PBEsol on HSE06 geometries run on monoclinic HfO₂ [P2₁/c, #14], Lu_Hf–W_Hf, charge -1, spin 1, about C1 symmetry, nucleus: Hf with 7 O at 2.05 to 2.25 Å, 3.41 Å from the atom with the most spin (remark: hardly checked against measurements for such a metal; the isotropic part lacks core polarization) finished: isotropic ¹⁷⁷Hf hyperfine coupling a = 10.1 MHz, axial ¹⁷⁷Hf hyperfine coupling b (A∥ = a + 2b) = -0.27 MHz
r2SCAN on HSE06 geometries run on Hf1 O4 Zr1 [Pc, #7], La_Zr defect, polar orthorhombic phase, Hf and Zr in alternate (001) planes, charge +1, spin 1, about C1 symmetry, nucleus: Hf with 7 O at 2.02 to 2.27 Å, 8.31 Å from the atom with the most spin (remark: a lower, rearranged state exists; the defect's images may have set the spin's place; the isotropic part lacks core polarization) finished: isotropic ¹⁷⁷Hf hyperfine coupling a = 6.42 MHz, axial ¹⁷⁷Hf hyperfine coupling b (A∥ = a + 2b) = 2.50 MHz
DD-PBE0 on HSE06 geometries run on Hf1 O4 Si1 [I4₁/amd, #141], B_Si–F_O, charge -1, spin 1/2, about Cs symmetry, nucleus: Hf with 7 O at 2.09 to 2.32 Å and 1 F at 2.18 Å, 3.39 Å from the atom with the most spin (remark: this charge is never the stable one; the isotropic part lacks core polarization) finished: isotropic ¹⁷⁷Hf hyperfine coupling a = 28.9 MHz, axial ¹⁷⁷Hf hyperfine coupling b (A∥ = a + 2b) = 1.32 MHz